Computed values

silicon carbide (SiC) (P6_3mc, #186), IDB* configuration of the (10-10) inversion domain boundary, periodic images 30 Å apart
functional: HSE06 on r2SCAN geometries
remark: not checked against measurements; a shift away from the gap comes only from the repetition
calculated narrowing of the energy gap Eg: -0.006 eV
ΔEv relative to the perfect crystal: 0.015 eV
CBM shift relative to the perfect crystal: 0.021 eV

indium(III) arsenide (InAs) (P6_3mc, #186), Holt-type inversion boundary lying in the (10-10) plane, with a lateral rigid-body shift off the ideal structure, periodically repeated every 30 Å
functional: TASK on r2SCAN geometries
remark: not checked against measurements
calculated narrowing of the energy gap Eg: 0.311 eV
ΔEv relative to the perfect crystal: 0.244 eV
CBM shift relative to the perfect crystal: -0.067 eV

beryllia (BeO) (P6_3mc, #186), growth-type intrinsic stacking fault (I1) on (0001), periodic images 50 Å apart
functional: r2SCAN meta-GGA
remark: not checked against measurements
calculated narrowing of the energy gap Eg: 0.019 eV
ΔEv relative to the perfect crystal: 0.006 eV
CBM shift relative to the perfect crystal: -0.013 eV

gallium(III) nitride (GaN) (P6_3mc, #186), IDB* configuration of the (10-10) inversion domain boundary, biaxially stretched by 2% in the plane, recurring with a period of 30 Å
functional: HSE06 on r2SCAN geometries
remark: not checked against measurements; a shift away from the gap comes only from the repetition
calculated narrowing of the energy gap Eg: -0.025 eV
ΔEv relative to the perfect crystal: -0.006 eV
CBM shift relative to the perfect crystal: 0.019 eV

cadmium sulphide (CdS) (P6_3mc, #186), growth-type intrinsic stacking fault (I1) on (0001), normal strain of +3% across the plane (positive = tensile), σ⊥ held at the resulting value and its work included, one per 52 Å in a periodic cell
functional: HSE06 on r2SCAN geometries
remark: not checked against measurements
calculated narrowing of the energy gap Eg: 0.006 eV
ΔEv relative to the perfect crystal: 0.002 eV
CBM shift relative to the perfect crystal: -0.005 eV
calculated bandgap of the fault-free crystal: 2.052 eV

AlSb (F-43m), intrinsic stacking fault on (111), under 2% tensile biaxial strain in the plane, repeated every 49 Å
functional: HSE06 on r2SCAN geometries
remark: not checked against measurements; a shift away from the gap comes only from the repetition
calculated narrowing of the energy gap Eg: 0.118 eV
ΔEv relative to the perfect crystal: -0.005 eV
CBM shift relative to the perfect crystal: -0.123 eV

gallium(III) phosphide (GaP) (F-43m, #216), antiphase domain boundary on (110), 30 Å between successive planar defects, 2% biaxial in-plane compression, following lateral sliding out of the ideal configuration
functional: TASK on r2SCAN geometries
remark: not checked against measurements
calculated narrowing of the energy gap Eg: 0.419 eV
ΔEv relative to the perfect crystal: 0.319 eV
CBM shift relative to the perfect crystal: -0.100 eV

gallium antimonide (GaSb) (F-43m, #216), (111) ISF, periodic images 50 Å apart
functional: r2SCAN meta-GGA
remark: not checked against measurements; a shift away from the gap comes only from the repetition
calculated narrowing of the energy gap Eg: 0.013 eV
ΔEv relative to the perfect crystal: 0.024 eV
CBM shift relative to the perfect crystal: 0.012 eV

C (Fd-3m), intrinsic stacking fault on (111), under 3% tensile strain along the plane's normal, counting the work against that constant stress, repeated every 49 Å
functional: TASK on r2SCAN geometries
remark: not checked against measurements; a shift away from the gap comes only from the repetition
calculated narrowing of the energy gap Eg: 0.004 eV
ΔEv relative to the perfect crystal: 0.040 eV
CBM shift relative to the perfect crystal: 0.036 eV

ZnTe (F-43m), extrinsic stacking fault on (111), repeated every 57 Å
functional: HSE06 on r2SCAN geometries
remark: a shift away from the gap comes only from the repetition
calculated narrowing of the energy gap Eg: -0.001 eV
ΔEv relative to the perfect crystal: 0.006 eV
CBM shift relative to the perfect crystal: 0.007 eV

gallium(III) arsenide (GaAs) (F-43m, #216), coherent twin interface on the (111) plane, twinned by rotation, not reflection, normal strain −3%, stress held constant and its work counted, boundary recurring every 35 Å
functional: TASK on r2SCAN geometries
remark: not checked against measurements; a shift away from the gap comes only from the repetition
calculated narrowing of the energy gap Eg: 0.050 eV
ΔEv relative to the perfect crystal: -0.006 eV
CBM shift relative to the perfect crystal: -0.055 eV

silicon (Si) (Fd-3m, #227), (111) ISF, biaxially stretched by 2% in the plane, recurring with a period of 44 Å
functional: HSE06 on r2SCAN geometries
remark: not checked against measurements; a shift away from the gap comes only from the repetition
calculated narrowing of the energy gap Eg: -0.013 eV
ΔEv relative to the perfect crystal: -0.010 eV
CBM shift relative to the perfect crystal: 0.003 eV

InP (P63mc), inversion domain boundary of Holt's type on (10-10), after sliding sideways from the ideal structure, repeated every 29 Å
functional: HSE06 on r2SCAN geometries
remark: not checked against measurements
calculated narrowing of the energy gap Eg: 0.345 eV
ΔEv relative to the perfect crystal: 0.287 eV
CBM shift relative to the perfect crystal: -0.058 eV
calculated bandgap of the fault-free crystal: 1.414 eV

ZnO (P63mc), extrinsic stacking fault on (0001), repeated every 50 Å
functional: TASK on r2SCAN geometries
remark: not checked against measurements
calculated narrowing of the energy gap Eg: 0.129 eV
ΔEv relative to the perfect crystal: 0.069 eV
CBM shift relative to the perfect crystal: -0.060 eV

boron arsenide (BAs) (F-43m, #216), (111) ISF, εxx = εyy = −2% with x and y in the plane, one per 47 Å in a periodic cell
functional: TASK on r2SCAN geometries
remark: not checked against measurements; a shift away from the gap comes only from the repetition
calculated narrowing of the energy gap Eg: 0.001 eV
ΔEv relative to the perfect crystal: 0.045 eV
CBM shift relative to the perfect crystal: 0.044 eV

aluminum nitride (AlN) (P6_3mc, #186), I2 stacking fault on (0001), biaxially stretched by 2% in the plane, recurring with a period of 49 Å
functional: r2SCAN meta-GGA
remark: not checked against measurements
calculated narrowing of the energy gap Eg: 0.289 eV
ΔEv relative to the perfect crystal: 0.079 eV
CBM shift relative to the perfect crystal: -0.210 eV